DFT results

Calculations on CoRhSiTi [F-43m, cubic] with r²SCAN+rVV10 yield a total magnetic moment per atom of 0.50 Bohr magnetons per atom. Calculations on Mg2Cr(PO4)2 [P-1] with r²SCAN+U (remark: the magnetic order is undecided) yield a total magnetic moment per atom of 0.31 Bohr magnetons per atom.